Simulation summary

Crystal & Space group & System & Method & Remark & Result \\
\hline
(V_As + F) near the interface of cation-terminated In$_{0.5}$Ga$_{0.5}$As(001) with overlying Al$_{2}$O$_{3}$ & - & 4.9 Å into the In0.5Ga0.5As from interface 1, the upper cation-terminated (001) face of In0.5Ga0.5As against Al2O3 & HSE06 hybrid DFT & one site in one model & net spin moment (charge state 0) 0.00 μB; length of the F atom's shortest bond, to Ga (charge state 0) 1.844 Å; intrinsic atomic orbital (IAO) charge of the F atom (charge state 0) -0.54 e \\
4H-SiC(0001) slab with one H atom bonded to each top-layer Si atom & - & F atom (in ClF, which has no bond to the surface; bonded to Cl) of reacted ClF3 (split into ClF (with no bond to the surface) and 2 × F (on Si)), coverage 1.02 per nm² & r2SCAN on r2SCAN+rVV10 geometries & other products may be lower & Bader charge of F (ground state) -0.43 e \\
Ga$_{2}$O$_{3}$ in its bulk form & C2/m & etch reaction 1/2 Ga2O3(s) + 3 HCl(g) + CH3CN(g) → GaCl3(CH3CN)(g) + 1.5 H2O(g) & r2SCAN+rVV10 & - & overall reaction energy per atom removed -0.93 eV \\
gaseous BrNO & - & name: nitrosyl bromide & binary-encounter-Bethe (BEB) theory on Hartree-Fock orbitals with an ωB97M-V threshold & this method missed its lab check & peak total electron-impact ionization cross section 6.76 Å² \\
bixbyite Y$_{2}$O$_{3}$ & - & Ni substituting for Y (Ni$_\text{Y}$), on the Y site with 6 O neighbours at a mean 2.28 Å, net spin 1 μB at charge -2 and 0 μB at charge -3, in a metastable form at charge -3 & DD-r2SCAN & it has rearranged away from the named sites; the host also self-traps holes; such values missed their lab check & vertical emission energy if radiative (hole capture at charge -3) 5.15 eV \\
hydroxylated monoclinic-phase ZrO$_{2}$ (001), bridging OH site density 7.5 per nm² & - & reaction O-H* + Ta(NtBu)(NEt2)3 → O-Ta(NtBu)(NEt2)2* + HNEt2 (first ligand exchange), 1.07 nm² cell & r2SCAN+rVV10 & - & zero-point correction to the adsorption energy before reaction -0.01 eV; zero-point correction to the reaction energy (from the separated reactants to the separated products) -0.01 eV \\
amorphous 3:2:1 indium-gallium-zinc oxide & - & O atom (bonded to 3 In and 1 Zn at 2.02 to 2.26 Å), defect-free, quenched sample 7 & LAK on r2SCAN geometries & such values missed their lab check; a learned potential made the glass & quadrupole coupling C_Q of ¹⁷O 2.63 MHz \\
RhH(CO)$_{4}$* → Rh(CO)$_{4}$* + H* on Rh(111) already carrying 6.0 × 10¹⁴ NH/cm² & - & 1.01 nm² cell & r2SCAN+rVV10//rev-vdW-DF2 & the same calculation in rev-vdW-DF2 missed its lab check on clean surfaces' barriers; the layer rearranges into a higher form than its reference, and a lower one may exist; the slab's lower magnetic state isn't used; the clean surface's value is doubtful; the top lies below the separated reactants or products & energy of the transition state less that on the clean surface, both relative to the gas 0.73 eV \\
amorphous In-Ga-Zn oxide (In:Ga:Zn = 1:3:6) & - & H atom (neighbours Zn at 1.62 Å (which has 3 O), Zn at 1.67 Å (3 O); nearest O at 2.63 and 2.64 Å) at an O vacancy holding one H (charge -1; as H on metal; the missing O was bonded to 1 Ga and 3 Zn; nearest metals Zn at 1.7 Å, Ga at 1.8 Å, Zn at 2.1 Å, Zn at 2.1 Å and Ga at 3.4 Å) & HSE06 on r2SCAN geometries & such values missed their lab check, which had only other elements; a learned potential made the glass; it may ionize in a larger cell; metals trap two of the electrons, and in HSE06 such forms are almost never as stable as charge +1 & quadrupole coupling C_Q of ²H 0.066 MHz; field-gradient asymmetry η 0.60 \\
W substituting for Ru at the Σ7 (321)[-111] symmetric tilt grain boundary in CsCl-type RuAl & - & 3.0 solute atoms per nm² & r2SCAN + Landauer transport & this method missed its lab check on pure metals' clean boundaries; the solute changed the boundary's structure; may not be converged & specific resistance added to the clean boundary's 0.48 fΩ m²; specific resistance 1.60 fΩ m²; mean electron reflection probability 68.6 %; Landauer conductance per area 0.4296 ×10¹⁵ S/m² \\
zinc-blende ZnSe & F-43m & Al on Zn's site next to Li on Zn's site, charge 0, atom: Li with 4 Se at 2.46 to 2.51 Å, part of the defect & PBEsol ΔSCF on r2SCAN geometries & such values missed their lab check, which had only other elements & core-level Li 1s binding-energy shift (relative to Li on Zn's site at charge -1) 0.40 eV \\
C & Fd$\bar{3}$m, #227 & substitutional Na (Na$_\text{C}$), charge -1, spin 1, about C2v symmetry, nucleus: C with 3 C at 1.47 to 1.48 Å and 1 Na at 1.87 Å, with the most spin, mean of 2 alike & DD-PBE0 on HSE06 geometries & - & isotropic ¹³C hyperfine coupling a 39.1 MHz; axial ¹³C hyperfine coupling b (A∥ = a + 2b) 35.4 MHz; net spin on the atom (in its Voronoi cell) 0.559 electrons \\
reaction Ru(cod)(CO)3* → Ru(cyclo[CCH2CH2CHCHCH2CH2CH])(CO)3* + H* on Ru(0001) precovered with 7.5 NH per nm² & - & 1.59 nm² cell, cod: 1,5-cyclooctadiene & rev-vdW-DF2 & the layer has a lower arrangement that the search missed; the barrier may be too high, as the path starts above the reactants' lowest state; the saddle has no imaginary mode on a rigid slab & C-H distance in the transition state (breaking bond) 1.64 Å; net Bader charge on the adsorbate in the transition state -1.41 e; zero-point correction to the forward barrier -0.18 eV \\
H-saturated Ge(100)-2×1 (two H per dimer, one on each Ge) & - & band of the skeletal bend at N bonded to two C and Ge (mixed with the motion of the slab's own bonds; skeletal bend at Ge bonded to three Ge and N; the lower in wavenumber of 2 such; one mode per cell) at the reacting site after the step Ge-H* + Hf(NEtMe)4 → Ge-NEtMe* + HfH(NEtMe)3, 1.3 nm² cell & r2SCAN+rVV10 & the product may have lower forms & share of the named motion in the band 26 % \\
rhombohedral MoS$_{2}$ & - & K substituting for Mo (K$_\text{Mo}$) & HSE06 hybrid DFT & - & distance from the K atom to its nearest neighbour, S (charge -1) 2.70 Å; displacement of the K atom from the lattice site (charge -1) 0.11 Å; distance from the K atom to its nearest neighbour, S (charge -2) 2.67 Å; displacement of the K atom from the lattice site (charge -2) 0.20 Å; distance from the K atom to its nearest neighbour, S (charge -3) 2.68 Å; displacement of the K atom from the lattice site (charge -3) 0.03 Å \\
free-standing (111) slab of polar orthorhombic (Pca21) Hf$_{0.5}$Zr$_{0.5}$O$_{2}$ with 6 cation layers & - & polar axis c, Hf and Zr in alternate planes, with 1 × (OH⁻ added on the positive face and H⁺ added on the negative face), doped with 2 Y for Hf and 1 O vacancy per 45 Å² cell, dopants in the outermost cation layer at the polarization's positive face & r2SCAN on r2SCAN+rVV10 geometries & the same calculation in r2SCAN+rVV10 missed its lab check; includes a lasting rearrangement of the host; the doped film is only metastable with the dopants in the middle & segregation energy from the film's middle (negative if favorable) -1.187 eV per Y \\
Ga-doped polar orthorhombic ZrO$_{2}$ (Pca2₁) with Ga on 12.5% of cation sites and charge-compensating vacancies on 3.12% of O sites & - & clamped to the polar phase's (001) plane at 0% biaxial strain, in its own lowest orientation, one quasi-random Zr28Ga4O62 cell & r2SCAN+rVV10 & not checked against measurements; the best-oriented polar phase is strongly distorted & shortest edge of the pseudocubic cell 5.043 Å; middle edge of the pseudocubic cell 5.078 Å; longest edge of the pseudocubic cell 5.262 Å \\
polar orthorhombic (Pca21) Hf0.75Zr0.25O2 with Ca on 3.12% of the cation sites and compensating vacancies on 1.56% of the O sites & - & stress-free, one quasi-random Hf23Zr8CaO63 cell, uniform polarization reversal through the tetragonal structure & r2SCAN+rVV10 & not checked against measurements & switching barrier 57.4 meV per formula unit; energy of the reversed state relative to the start, with the dopants left in place 16.5 meV per formula unit; spontaneous polarization (half the charge switched along c) 49.3 μC/cm² \\
CH$_{3}$CHCH$_{2}$ adsorbed on the Pt(111) surface & - & - & detailed balance with unit sticking on r2SCAN+rVV10//rev-vdW-DF2 & the same calculation in rev-vdW-DF2 missed its lab check on binding energies & log10 of the desorption rate constant in s⁻¹ (200 °C) -0.8; log10 of the desorption rate constant in s⁻¹ (300 °C) 2.4; log10 of the desorption rate constant in s⁻¹ (400 °C) 4.6 \\
Si$_{2}$CN$_{4}$ & Aea2, #41 & Nb substituting for Si (Nb$_\text{Si}$) & r2SCAN with HSE06 band edges & less sure for a partly filled d or f shell; the carriers may be the host's own; a charge may not be stable; the host's gap may be too narrow; this method missed its lab check & transition level above valence band (-1/-2) 4.94 eV; transition level below conduction band (-1/-2) 0.83 eV \\
Nb$_{2}$N & P$\bar{3}$1m, #162 & La in solid solution, rich limits set by the pure elements or spontaneous vacancies, ignoring other compounds & r2SCAN meta-GGA & this method missed its lab check & equilibrium activation energy of diffusion by Nb vacancies, from its most stable site (Nb-rich) 5.69 eV; equilibrium activation energy of diffusion by Nb vacancies, from its most stable site (N-rich) 4.11 eV \\
O vacancy with added H near the amorphous HfO$_{2}$/amorphous Al$_{2}$O$_{3}$ interface & - & 5.0 Å into the amorphous Al2O3 from interface 1 & HSE06 hybrid DFT & one site in one model; this method missed its lab check & isotropic Al-27 hyperfine coupling of the atom with the most spin (charge state 0) 869.0 MHz \\
amorphous Ga-Zn mixed oxide with a molar Ga-to-Zn ratio of 1:2 & - & Zn atom (bonded to 5 O; 3.80 Å from the defect) at interstitial H (charge -1; as H on metal; nearest metals Zn at 1.6 Å, Zn at 2.0 Å, Zn at 2.4 Å, Ga at 2.5 Å and Ga at 2.9 Å) & r2SCAN meta-GGA & not checked against measurements; a learned potential made the glass; usually not the lowest form at this charge; includes a lasting rearrangement of the glass; without the cell's charged background, about 0.2 eV higher per unit of positive charge; with the core hole its sign may differ & initial-state Zn 1s binding-energy shift (relative to its element's mean in the defect-free film) -0.40 eV; initial-state Zn 1s binding-energy shift (relative to the same atom without the defect) -0.23 eV \\
W in place of Cu at the θ-CuAl$_{2}$(001) (Al-terminated)/TiN(001) coincidence interface & - & one solute atom per 0.72 nm², matched at 1:4 surface cells, rotated by 0°, TiN strained by 0.3% and 0.3% & DFT (PBEsol) & not checked against measurements; an idealized interface, with no sites tried inside the TiN & segregation energy from a substitutional site in bulk CuAl2 (negative if bound) (most stable site) -0.72 eV \\
rock salt ZnO with Ca on 16.7% of the cation sites & - & stress-free, one quasi-random Zn40Ca8O48 cell & DFT (PBEsol) & the same calculation in r2SCAN+rVV10 missed its lab check & energy relative to the wurtzite phase 143.2 meV per formula unit \\
F on O's site in amorphous In-Ga-Zn oxide (In:Ga:Zn = 2:1:2) & - & at an O site originally bonded to Ga at 1.94 Å, Zn at 1.98 Å, Zn at 1.99 Å, In at 2.22 Å & HSE06 hybrid DFT & a learned potential made the glass; not checked against measurements; one site in one model & Fermi level, counted upwards from the conduction band minimum, at which the ion takes two electrons and parts into a neutral O vacancy and a distant ion (charge +1) 0.97 eV \\
IrO2 & P42/mnm & interstitial N, most stable site, N takes a site of O and pushes that atom out, N next to 1 O, host O displaced off the lattice sites, N taken from N2 gas & RPBE on rescaled r2SCAN geometries & not checked against measurements & solution energy (without zero-point energy) 4.18 eV; solution energy (with zero-point energy from r2SCAN) 4.24 eV \\
MgO & Fm-3m & Tc on Mg's site, charge +2, spin 3/2, about Oh symmetry, nucleus: Mg with 6 O at 2.05 to 2.15 Å, 3.04 Å from the atom with the most spin, mean of 12 alike & r2SCAN on HSE06 geometries & - & quadrupole coupling eQVzz/h of ²⁵Mg -2.17 MHz; net spin on the atom (in its Voronoi cell) 0.002 electrons \\
gaseous Cr(CO)3(PMe3) & - & name: tricarbonyl(trimethylphosphine)chromium & ωB97M-V//ωB97X-D3(BJ) & not checked against measurements; a ground state's spin is unsure & adiabatic electron affinity 0.80 eV \\
amorphous Ga-Zn mixed oxide with a molar Ga-to-Zn ratio of 5:1 & - & Ga atom (bonded to 4 O; to 5 O without the defect; 3.24 Å from the defect) at an O vacancy (charge +2; the missing O was bonded to 3 Ga and 1 Zn; nearest metals Zn at 2.3 Å, Ga at 2.4 Å, Ga at 2.5 Å, Ga at 2.6 Å and Ga at 3.2 Å) & HSE06 on r2SCAN geometries & such values missed their lab check; a learned potential made the glass; includes a lasting rearrangement of the glass; the sign means little, as η is near 1 & quadrupole coupling C_Q of ⁷¹Ga 20.4 MHz \\
amorphous Ga-Zn oxide (Ga:Zn = 1:1) & - & O atom (bonded to 2 Ga and 1 Zn; 2.62 Å from the defect) at interstitial H (charge -1; as a hydroxyl; nearest metals Ga at 2.5 Å, Ga at 2.6 Å, Zn at 2.6 Å, Zn at 2.9 Å and Zn at 3.4 Å) & r2SCAN meta-GGA & not checked against measurements; a learned potential made the glass; metals trap two of the electrons; includes a lasting rearrangement of the glass; without the cell's charged background, about 0.2 eV higher per unit of positive charge; with the core hole its sign may differ & initial-state O 1s binding-energy shift (relative to its element's mean in the defect-free film) 0.20 eV; initial-state O 1s binding-energy shift (relative to the same atom without the defect) 0.22 eV \\
adsorbate-free W$_{2}$N(001) (tetragonal, β-Mo$_{2}$N prototype) & - & ordered monolayer of the thiol C12H26S (R-SH → RS* + ½ H2, R = dodecyl) & optB88-vdW on rev-vdW-DF2 geometries & this kind of calculation missed its lab check & packing density with the lowest energy per molecule (out of 3.64 and 5.46) 5.46 molecules/nm² \\